Crystal, Space group, measured, Theory, Remark, Result
HoPO4, "I41/amd, tetragonal", -, HSE06+D3, the highest polar mode's, zone-center transverse-optic mode frequency ωTO 1094 cm⁻¹
α-Sn, -, "zone-centre TO phonon = 6 THz (α, 90 K, inelastic neutron scattering), zone-centre LO phonon = 6 THz (α, 90 K, inelastic neutron scattering)", SCAN, -, zone-center transverse-optic mode frequency ωTO 182 cm⁻¹; ωLO(q → 0) 182 cm⁻¹
zinc-blende AlP, F-43m, zone-centre TO phonon = 13.2 THz, MS2, -, zone-center transverse-optic mode frequency ωTO 452 cm⁻¹
fluorite CdF2, "Fm-3m, cubic", "zone-centre TO phonon = 202 cm⁻¹ (fluorite, infrared-active F1u mode)", r2SCANh, -, zone-center transverse-optic mode frequency ωTO 225 cm⁻¹
CsCl-type TlI, -, zone-centre TO phonon = 52 cm⁻¹ (CsCl type), B3LYP, "negative for an imaginary frequency, so the structure is unstable in this method", zone-center transverse-optic mode frequency ωTO -20.9 cm⁻¹
diamond (C), -, "zone-centre TO phonon = 1332 cm⁻¹ (diamond, first-order Raman shift), zone-centre LO phonon = 39.96 THz (diamond)", r2SCAN, -, zone-center transverse-optic mode frequency ωTO 1324 cm⁻¹; ωLO(q → 0) 1324 cm⁻¹
KNb3O8, "Cmcm, orthorhombic", -, HSE06+D3, the highest polar mode's, zone-center transverse-optic mode frequency ωTO 1037 cm⁻¹
lime (CaO), -, zone-centre TO phonon = 295 cm⁻¹, B3LYP, -, zone-center transverse-optic mode frequency ωTO 268 cm⁻¹
c-BAs, -, "zone-centre TO phonon = 695 cm⁻¹ (zinc blende, Raman scattering)", "PET-OMAD, harmonic, on a structure that the potential relaxed and DFT didn't", -, zone-center transverse-optic mode frequency ωTO 688 cm⁻¹
alpha-CsCl, "Pm-3m, cubic", zone-centre TO phonon = 101 cm⁻¹ (table mostly at 300 K), "PET-OMat, harmonic, on a structure that the potential relaxed and DFT didn't", -, zone-center transverse-optic mode frequency ωTO 74.2 cm⁻¹
NaI, "Fm-3m, cubic", "zone-centre TO phonon = 120 cm⁻¹ (rock-salt, neutron scattering)", vdW-DF3-opt2, -, zone-center transverse-optic mode frequency ωTO 122 cm⁻¹
AlN, "F-43m, cubic", zone-centre TO phonon = 655 cm⁻¹ (zincblende), HSE06+D3, -, zone-center transverse-optic mode frequency ωTO 687 cm⁻¹
Li2GeO3, "Cmc21, orthorhombic", -, BLYP, the highest polar mode's, zone-center transverse-optic mode frequency ωTO 745 cm⁻¹
BaFe12O19, P63/mmc, -, r2SCAN+D3, D3 may have made this false; the highest polar mode's, zone-center transverse-optic mode frequency ωTO 666 cm⁻¹
alpha′-Ga2S3, "Cc, monoclinic", "Ga2S3 (γ, F-43m): zone-centre TO phonon = 9.45 THz (298 K, infrared reflectivity)", PBE+D3, the highest polar mode's, zone-center transverse-optic mode frequency ωTO 391 cm⁻¹
Ca12Al14O33, "I-4, tetragonal", -, r2SCANh, the highest polar mode's, zone-center transverse-optic mode frequency ωTO 943 cm⁻¹
rock-salt PbTe, -, zone-centre TO phonon = 32.2 cm⁻¹ (300 K), optB88-vdW, -, zone-center transverse-optic mode frequency ωTO 31.7 cm⁻¹
rock-salt SrSe, -, zone-centre TO phonon = 141 cm⁻¹, r2SCAN+rVV10, -, zone-center transverse-optic mode frequency ωTO 140 cm⁻¹
chalcopyrite AgGaS2, -, -, revPBE+D3, the highest polar mode's, zone-center transverse-optic mode frequency ωTO 369 cm⁻¹
rock-salt SnTe, -, "zone-centre TO phonon = 3.2 meV (rock salt, 4 K)", PBEsol, -, zone-center transverse-optic mode frequency ωTO 33.3 cm⁻¹
NaCl-type RbI, -, zone-centre TO phonon = 75 cm⁻¹ (infrared reflectivity oscillator fit), PBE0, -, zone-center transverse-optic mode frequency ωTO 67.5 cm⁻¹
CdCl2, "R-3m, rhombohedral", -, r2SCAN, the highest polar mode's, zone-center transverse-optic mode frequency ωTO 207 cm⁻¹
Rb2ZrF6, P-3m1, -, PBE0, the highest polar mode's, zone-center transverse-optic mode frequency ωTO 494 cm⁻¹
rock-salt EuS, -, "zone-centre TO phonon = 178.4 cm⁻¹ (cubic, IR measurement)", revPBE, -, zone-center transverse-optic mode frequency ωTO 180 cm⁻¹
wurtzite GaN, P63mc, zone-centre TO phonon = 69.4 meV (wurtzite), revPBE, the highest polar mode's, zone-center transverse-optic mode frequency ωTO 515 cm⁻¹
pyrochlore Y2Ti2O7, Fd-3m, -, r2SCAN, the highest polar mode's, zone-center transverse-optic mode frequency ωTO 544 cm⁻¹
cubic ZrO2, -, zone-centre TO phonon = 354 cm⁻¹ (fluorite), rVV10, -, zone-center transverse-optic mode frequency ωTO 230 cm⁻¹
scheelite-type BaMoO4, I41/a, -, RPBE, the highest polar mode's, zone-center transverse-optic mode frequency ωTO 777 cm⁻¹
LiF, Fm-3m, "zone-centre TO phonon = 308 cm⁻¹ (300 K, absorption spectra)", LAK, -, zone-center transverse-optic mode frequency ωTO 327 cm⁻¹
zinc-blende GaSb, F-43m, zone-centre TO phonon = 228 cm⁻¹ (table mostly at 300 K), PBE+D3, -, zone-center transverse-optic mode frequency ωTO 221 cm⁻¹
wurtzite CdSe, -, "zone-centre TO phonon = 174 cm⁻¹ (wurtzite, E1, Raman)", B3LYP, the highest polar mode's, zone-center transverse-optic mode frequency ωTO 154 cm⁻¹
coloradoite (HgTe), -, "zone-centre TO phonon = 14.63 meV (zinc blende, 290 K, neutron scattering)", revTPSS, -, zone-center transverse-optic mode frequency ωTO 98.1 cm⁻¹